Calculated properties

| Crystal | Symmetry | Theory | Formation energy per atom [eV/atom] |
|---|---|---|---|
| IrMgY4 | F-43m, no. 216 | r2SCAN meta-GGA | -0.4 |
| IrSc2Si2 | P4/mbm, no. 127 | r2SCAN meta-GGA | -1.1 |
| PPu4S3 | I4/mmm, no. 139 | r2SCAN meta-GGA | -2.0 |
| Ni(NH3)2Br2 | C2/m | r2SCAN+U+rVV10 | -0.6 |
| Sc3Pd12Zn | P4/mmm | r2SCAN meta-GGA | -0.7 |
| PuRbSSe | R3m, no. 160 | r2SCAN+rVV10 | -1.9 |
| In2MnO6Tl | P1, no. 1 | r2SCAN+U | -1.6 |
| FeRhZr2 | P4/mmm, no. 123 | r2SCAN meta-GGA | -0.4 |
| Ca2Pt3Sr2 | R-3m, no. 166 | r2SCAN meta-GGA | -0.8 |
| ScSi3 | Cmcm, no. 63 | r2SCAN meta-GGA | -0.3 |
| Al3Fe2Pd | P4/mmm, no. 123 | r2SCAN meta-GGA | -0.4 |
| FrIF6 | R-3 | r2SCAN meta-GGA | -2.0 |
| Mo2SbSe2 | P2_1/m, no. 11 | r2SCAN meta-GGA | -0.4 |
| AgKO8Ru2 | C2/m, no. 12 | r2SCAN meta-GGA | -0.9 |
| ZrTi2Ni9 | R-3m | r2SCAN meta-GGA | -0.4 |
| Cl6CsNa2Ti | P1, no. 1 | r2SCAN+U+rVV10 | -2.0 |
| Sb2Sc5Sn2 | Cmce, no. 64 | r2SCAN meta-GGA | -0.9 |
| LuP2S6Tl | P2_1, no. 4 | r2SCAN meta-GGA | -0.9 |
| AuS3TlU | Cmcm, no. 63 | r2SCAN+rVV10 | -1.0 |
| B2O6SnTi | R-3, no. 148 | r2SCAN meta-GGA | -2.5 |
| Cu3NiPd | P-1, no. 2 | r2SCAN meta-GGA | 0.0 |
| NaPtO(SO4) | C2/c | r2SCAN meta-GGA | -1.3 |
| CsInMo2O8 | P-3m1, no. 164 | r2SCAN meta-GGA | -2.2 |
| Al6Ca2Pd | P-3m1, no. 164 | r2SCAN meta-GGA | -0.4 |